Simulation summary

Q: What does PBEsol ΔSCF on r2SCAN+rVV10 geometries give for a Ge atom (bonded to 2 Cl, and to O of the surface) of intact adsorbed GeCl2 on α-cristobalite SiO2(101) surface with 4.9 single silanol groups per nm² (at a coverage of 0.61/nm²) (remark: its lab check passed, but had no case like this; a 3p hole stands in for the 3d one)?
A: The core-level Ge 3d5/2 binding energy (from the vacuum level of the adsorbate-free surface, calibrated to one measured line) is 37.24 eV.

Q: What does r2SCAN on r2SCAN+rVV10 geometries give for a C atom (bonded to 3 H and C) of gaseous iodoethane (EtI) (free molecule)?
A: The Bader charge of C (ground state) is 0.01 e and the Bader charge of C (with the core hole, counting its charge) is -1.10 e.

Q: What does transition-state theory on HSE06-D3(BJ)//r2SCAN+rVV10 give for the reaction C3H9OSi* + H* → C3H10OSi at a full inhibitor layer of chlorotrimethylsilane (bound by SiMe3Cl + H* → SiC3H9* + HCl; 2.7 per nm²) on amorphous Al2O3 surface with an OH density of 7.2 nm⁻² (1.11 nm² of surface per supercell) (remark: r2SCAN+rVV10 missed its lab check on layers' densities and losses; one patch of a glass that a learned potential made; the slab has a lower form)?
A: The Arrhenius activation energy of the forward reaction (250 °C) is 0.38 eV, the log10 of the rate constant of the forward reaction in s⁻¹ (250 °C) is 9.2, the log10 of the reverse rate constant in s⁻¹ (250 °C) is 12.3, the Arrhenius activation energy of desorption of the gaseous product (250 °C) is 1.02 eV and the log10 of the rate constant of desorption of the gaseous product in s⁻¹ (250 °C) is 8.8.

Task: estimate the r2SCAN result for 1L-In2S3 (α-In2Se3 type) (at +4% biaxial strain, in a form with sixfold metals and the middle anion moved along a lattice vector, on the polar form's lattice) (remark: not checked against measurements).
Answer: energy relative to the polar form 119.81 meV per 5-atom cell

Task: estimate the r2SCAN+rVV10 result for polar orthorhombic (Pca21) Hf0.5Zr0.5O2 with Ge on 6.25% of the cation sites (Hf15Zr15Ge2O64 SQS (one configuration), (001) film strained biaxially by -2%, collective polarization reversal with role reversal of polar and spacer layers).
Answer: volume per cation site (at the transition state) 32.48 Å³ and theoretical band gap (at the transition state) 4.5 eV

Task: estimate the LAK on r2SCAN geometries result for an In atom (neighbours O at 2.05, 2.05, 2.06, 2.18 and 2.34 Å; nearest metal Ga at 3.10 Å; 2.48 Å from the defect) at an O vacancy holding one H (charge 0; as H on metal; the missing O was bonded to 2 In and 1 Ga; nearest metals Ga at 2.1 Å, Ga at 2.3 Å, In at 2.5 Å, In at 2.7 Å and In at 3.4 Å) in amorphous InGaZnO4 (remark: not checked against measurements; a learned potential made the glass; it may ionize in a larger cell; the isotropic part lacks core polarization; this form is never the stable one in HSE06).
Answer: isotropic ¹¹⁵In hyperfine coupling 97.0 MHz, principal ¹¹⁵In hyperfine value (smallest in size) 94.0 MHz, principal ¹¹⁵In hyperfine value (middle in size) 94.0 MHz and principal ¹¹⁵In hyperfine value (largest in size) 102 MHz

Q: What does PBEsol give for Mo on 1L 1T-HfS2 (one adsorbed atom) (remark: the same calculation in r2SCAN+rVV10 missed its lab check on metal adatoms)?
A: The adsorption energy from the free atom (negative if bound) is -4.633 eV.

Q: What does transition-state theory on optB88-vdW//r2SCAN+rVV10 give for the reaction Mo(C6H6)2 → Mo(C6H6)* + C6H6 on Si(100)-(2×1):H with one H per dimer atom (A = 1.18 nm², P = 10 Pa) (remark: r2SCAN+rVV10 missed its lab check on sticking probabilities; a lower path may exist; a structure isn't fully relaxed; other bonds change too; the saddle covers only part of the step)?
A: The log10 of the net rate per site in s⁻¹, ignoring competing reactions (150 °C) is -9.5, the log10 of the net rate per site in s⁻¹, ignoring competing reactions (250 °C) is -7.5, the log10 of the net rate per site in s⁻¹, ignoring competing reactions (350 °C) is -6.2 and the log10 of the net rate per site in s⁻¹, ignoring competing reactions (450 °C) is -5.2.

Task: estimate the rev-vdW-DF2 result for CH2NH adsorbed on Si-terminated hexagonal MoSi2(10-11) (remark: this method missed its lab check on binding energies).
Answer: harmonic free energy of adsorption at 10 Pa (200 °C) -0.73 eV, harmonic free energy of adsorption at 10 Pa (300 °C) -0.45 eV and harmonic free energy of adsorption at 10 Pa (400 °C) -0.18 eV

Q: What does r2SCAN+rVV10 give for a single Ru adatom on the Ta(110) surface whose outermost layer is one-quarter Au (remark: the added element's arrangement is assumed)?
A: The energy change on exchange with a surface atom is -1.300 eV.

Task: estimate the r2SCAN+rVV10 result for SO2 on β-Si3N4(0001) with surface coverages of 6.0 NH2/nm² and 6.0 NH/nm² (molecular adsorption, coverage 0.67 nm⁻²).
Answer: deformation energy of the surface 0.23 eV, deformation energy of the adsorbate 0.04 eV, interaction energy of the deformed adsorbate and surface -0.95 eV, nonlocal dispersion term of the adsorption energy -0.16 eV, zero-point energy change on adsorption 0.04 eV and highest harmonic wavenumber of the adsorbate 1278 cm-1

Task: estimate the r2SCAN on r2SCAN+rVV10 geometries result for a surface O atom (bonded to Zr, and to Zr of the adsorbate; accepting an H bond from O; 0.4 Å above the adsorbate-free surface's top heavy atom) beside the adsorbed product of the step O-Zr(NMe2)3* + O3 → O-Zr(NMe2)2(NMeCH2-OOOH)* (earlier: Zr(NMe2)4 binds at O-H and loses NMe2 as HNMe2) on hydroxylated m-ZrO2(-111) at a bridging OH coverage of 4.5 nm⁻² (at a coverage of 0.75/nm²) (remark: the product may have lower forms).
Answer: Bader charge of O (ground state) -1.24 e and Bader charge of O (with the core hole, counting its charge) -0.77 e

Q: What does r2SCAN give for ZrO2:Sc (Pca2₁, 6.25% cation-site substitution, 1.56% of O sites vacant for charge balance) ((111) epitaxial film, biaxial strain of -3%, alloy modelled by one Zr30Sc2O63 SQS, spatially uniform switching via a tetragonal structure) (remark: the same calculation in r2SCAN+rVV10 missed its lab check; real films switch at far lower fields)?
A: The intrinsic coercive field from the path's steepest slope (forward) is 6.7 MV/cm and the intrinsic coercive field from the path's steepest slope (backward) is 8.8 MV/cm.

Q: What does PBE0-D3(BJ)/SMD//B3LYP-D4 with no outer waters give for the aqueous conversion of [Sn(C2H3O2)(OH)3(H2O)2] (distorted octahedral, singlet, ligand bound by 1 carboxyl O) to [Sn(C2H4O2)(OH)4] (trigonal bipyramidal, singlet, ligand bound by 1 carboxyl O, protonated at carboxyl O) (balanced by liquid water; ligand, in any protonation state: acetate) (remark: not checked against measurements)?
A: The standard Gibbs energy change at 25 °C is 9.0 kJ/mol.

Q: What does scalar-relativistic r2SCAN give for an isolated pair of neutral Mg and P atoms (lowest electronic state found, classical scattering by the repulsive part of the potential, Mg striking P at rest, by laboratory energy) (remark: not checked against measurements)?
A: The nuclear stopping cross section (at 178 eV) is 229 eV Å², the nuclear stopping cross section (at 535 eV) is 369 eV Å², the nuclear stopping cross section (at 1785 eV) is 560 eV Å² and the nuclear stopping cross section (at 5354 eV) is 661 eV Å².

Task: estimate the harmonic transition-state theory on optB88-vdW//rev-vdW-DF2 result for the surface reaction Al(CH3)3(ads) + RuCl2(CO)3(ads) → Al(CH3)3Cl(ads) + RuCl(CO)3(ads) on Ru(0001) (remark: the same calculation in rev-vdW-DF2 missed its lab check on barriers; only an estimate, as no saddle converged; further bonds break past the saddle).
Answer: log10 of the forward rate constant in s⁻¹ (200 °C, per site at unit coverages) 6.7, log10 of the forward rate constant in s⁻¹ (300 °C, per site at unit coverages) 7.6 and log10 of the forward rate constant in s⁻¹ (400 °C, per site at unit coverages) 8.3

Task: estimate the B3LYP-D4/C-PCM result for the seventh transition state in the aqueous cleavage of the Si-N bond of Si(OSiH3)(NH2)2-NHSiH3 (a cluster model of silicon oxynitride) by water (helped by H3PO4) (3 further explicit waters, etchant at 1 mol/L, associative path; at this point: H transfer).
Answer: Si-N distance (bond to the leaving group) 1.963 Å and magnitude of the imaginary frequency 652 cm-1

Q: What does transition-state theory on r2SCAN+rVV10 give for the reaction SiHCl3(g) → SiHCl2* + Cl* (dissociative adsorption) at the two atoms of one dimer (bare Ge and bare Ge) on otherwise H-covered Ge0.875Sn0.125(001)-2×1, strained to the lattice of Ge (−1.9%) (2.56 nm² cell) (remark: this method missed its lab check on barriers; a barrierless path may exist; one random arrangement of the alloy)?
A: The log10 of the rate of crossing the barrier in s⁻¹ (from the gas at 1 Torr, per free site, 300 °C) is -0.1, the log10 of the rate of crossing the barrier in s⁻¹ (from the gas at 1 Torr, per free site, 400 °C) is 0.1, the log10 of the rate of crossing the barrier in s⁻¹ (from the gas at 1 Torr, per free site, 500 °C) is 0.2, the log10 of the rate constant of crossing the barrier in s⁻¹ (from the adsorbed state, 300 °C) is 7.9, the log10 of the rate constant of crossing the barrier in s⁻¹ (from the adsorbed state, 400 °C) is 8.5 and the log10 of the rate constant of crossing the barrier in s⁻¹ (from the adsorbed state, 500 °C) is 8.9.

Task: estimate the PBEsol ΔSCF on r2SCAN+rVV10 geometries result for an O atom (in C2F3O2; bonded to C, and to 3 Mo of the surface) of reacted CF3COOH (split into C2F3O2 (on Mo) and H (on Mo)) on Mo(110) with one threefold-site O atom per two top-layer Mo atoms (2×1 periodicity) (at a coverage of 0.89/nm²) (remark: not checked against measurements; other products may be lower).
Answer: core-level O 1s binding-energy shift (relative to O bonded to C in gaseous CF3COOH, after adding the adsorbate-free surface's work function) -1.87 eV

Task: estimate the RPBE//rev-vdW-DF2 result for the reaction CH3N* → CH3* + N* on Si-terminated NiSi2(111) (remark: not checked against measurements).
Answer: reaction energy (each species adsorbed separately) -0.26 eV

Task: estimate the rev-vdW-DF2 result for substitutional As on the Se site in freestanding 1T-PtSe2 monolayer (remark: such values missed their lab check).
Answer: transition level above valence band (+1/0) -0.11 eV, transition level below conduction band (+1/0) 1.41 eV, transition level relative to the vacuum level (+1/0) -5.97 eV, transition level above valence band (0/-1) 0.73 eV, transition level below conduction band (0/-1) 0.57 eV and transition level relative to the vacuum level (0/-1) -5.13 eV

Q: What does PBEsol (partly with r2SCAN force constants) + T-matrix and Boltzmann transport give for substitutional manganese on the aluminum site in AlN (charge state -1, 5 unpaired electrons, free-carrier scattering neglected, defect concentration 1 × 10²⁰ cm⁻³, T = 300 K, RTA) (remark: the same calculation in r2SCAN missed its lab check on dopants that give free carriers; the defect's scattering is probably a little low; leaves out scattering by the defect's spin or reorientation)?
A: The phonon frequency (below which 50% of the heat is carried) is 3.2 THz and the phonon mean free path (below which 50% of the heat is carried) is 420 nm.

Task: estimate the ωB97M-V//ωB97X-D3(BJ) result for gaseous IrMeF3 (name: trifluoro(methyl)iridium) (remark: a ground state's spin is unsure).
Answer: change in the cation's energy on relaxing from the neutral's geometry -1.54 eV and change in the anion's energy on relaxing from the neutral's geometry -0.52 eV

Task: estimate the optB88-vdW//rev-vdW-DF2 result for the elementary step C2H2* + O* → CHC* + OH* on Ir(111) (remark: not checked against measurements).
Answer: reaction energy (each species adsorbed separately) 0.86 eV